DFT results

Q: What does SCAN+rVV10 give for Co2WGe3 (P-4m2, No. 115)?
A: The DOS near EF (about ±0.2 eV) is 0.181 states/eV per atom.

Q: What does r²SCAN give for In4C3 (R-3m, No. 166) (uniaxially strained by +4.5% along [11-20], zero transverse strain)?
A: The DOS near EF (about ±0.2 eV) is 0.031 states/eV per atom, the E_strained − E_unstrained is 19.87 meV atom⁻¹ and the longitudinal stress in uniaxial tension (+) or compression (−) is 8.092 GPa.

Q: What does HSE06 give for Ti4W5 (P-3m1, No. 164) (ε_biax = -2% in the (10-10) plane)?
A: The DOS near EF (about ±0.2 eV) is 0.871 states/eV per atom, the E_strained − E_unstrained is 13.07 meV atom⁻¹ and the mean in-plane normal stress in the tension-positive convention is -6.684 GPa.

Task: estimate the AM05 result for Hf5Os4Co (P4/mmm, No. 123) (ε_biax = +3% in the (001) plane) (remark: doubtful).
Answer: DOS near EF (about ±0.2 eV) 0.349 states/eV per atom

Task: estimate the MGGAC result for Pt2Ni3Al5 (C2/m, No. 12).
Answer: DOS near EF (about ±0.2 eV) 0.366 states/eV per atom

Q: What does r²SCAN give for TaVPd (P4mm, No. 99) (at 4.5 gigapascals)?
A: The DOS near EF (about ±0.2 eV) is 0.850 states/eV per atom.

Task: estimate the PBEsol+SOC result for Ba2CoPO6 (Fm-3m, No. 225).
Answer: DOS near EF (about ±0.2 eV) 0.427 states/eV per atom, max. atomic spin moment ms 2.749 Bohr magnetons and maximum on-site orbital magnetic moment (absolute value) 0.149 Bohr magnetons

Q: What does N12 give for ordered Zr0.5Ti0.5SnSe (P4mm, No. 99) (at 2 gigapascals)?
A: The DOS near EF (about ±0.2 eV) is 0.420 states/eV per atom.

Q: What does HSE06 give for Au4Cu3 (Immm, No. 71)?
A: The DOS near EF (about ±0.2 eV) is 0.198 states/eV per atom.

Task: estimate the PBEsol result for CrCoF6 (R-3, No. 148).
Answer: DOS near EF (about ±0.2 eV) 0.735 states/eV per atom, spin polarisation of the electronic states near the Fermi level -100 % and max. atomic spin moment ms 2.838 Bohr magnetons

Task: estimate the r²SCAN result for ordered Ni2In0.5Ga2.5 (Cm, No. 8).
Answer: DOS near EF (about ±0.2 eV) 0.259 states/eV per atom

Task: estimate the PBEsol result for IrPt2Si4 (C2/m).
Answer: DOS near EF (about ±0.2 eV) 0.249 states/eV per atom

Q: What does r²SCAN give for Mn4Ni5 (I4/mmm, No. 139) (remark: not the ground state; doubtful)?
A: The DOS near EF (about ±0.2 eV) is 0.985 states/eV per atom.

Q: What does HSEsol give for Ni3Sn4 (C2/m) (-3.6% uniaxial strain along [100], other dimensions held) (remark: doubtful: the average over energy may be far from the value at the Fermi level itself, and can even change the other way)?
A: The DOS near EF (about ±0.2 eV) is 0.306 states/eV per atom.

Q: What does PBEsol give for CrHf2NbN4 (I-4m2, No. 119) (cell parameters taken from CrTi2NbN4)?
A: The DOS near EF (about ±0.2 eV) is 0.432 states/eV per atom, the spin polarisation of the electronic states near the Fermi level is 18.20 % and the max. atomic spin moment ms is 2.199 Bohr magnetons.

Task: estimate the LDA result for a 2D form of ordered CdSe0.5Te0.5.
Answer: DOS near EF (about ±0.2 eV) 0.250 states/eV per atom

Task: estimate the r²SCAN result for U2Ir2Sn (P4/mbm, No. 127).
Answer: DOS near EF (about ±0.2 eV) 1.329 states/eV per atom, spin polarisation of the electronic states near the Fermi level 47.62 % and max. atomic spin moment ms 1.763 Bohr magnetons

Q: What does PBEsol give for Nb2WMo4 (Fmm2, No. 42)?
A: The DOS near EF (about ±0.2 eV) is 0.547 states/eV per atom.

Q: What does HSE06 give for CeNi (Pm-3m, No. 221)?
A: The DOS near EF (about ±0.2 eV) is 1.357 states/eV per atom, the average Fermi velocity is 3.335 10⁵ m/s and the relative energy E_rel (reference: Cmcm structure) is 151.8 meV atom⁻¹.

Task: estimate the r²SCAN result for TaNbSi3C5 (P3m1).
Answer: DOS near EF (about ±0.2 eV) 0.309 states/eV per atom

Q: What does PBEsol give for PdFe2B (Cmcm)?
A: The DOS near EF (about ±0.2 eV) is 0.684 states/eV per atom, the spin polarisation of the electronic states near the Fermi level is -25.68 % and the max. atomic spin moment ms is 2.123 Bohr magnetons.

Task: estimate the r²SCAN result for Co4Ni4N (I4/mmm) (+3.6% uniaxial strain along [001], other dimensions held).
Answer: DOS near EF (about ±0.2 eV) 0.875 states/eV per atom, spin polarisation of the electronic states near the Fermi level -70.73 % and max. atomic spin moment ms 1.770 Bohr magnetons

Q: What does HSE06 give for Ni5GeSi (P4/mmm, No. 123)?
A: The DOS near EF (about ±0.2 eV) is 0.130 states/eV per atom.

Task: estimate the PBEsol result for KPbTa2O6 (Fm-3m, No. 225) (-2% uniaxial deformation along [110]).
Answer: DOS near EF (about ±0.2 eV) 0.239 states/eV per atom, E_strained − E_unstrained 3.290 meV atom⁻¹ and longitudinal stress in uniaxial tension (+) or compression (−) -3.979 GPa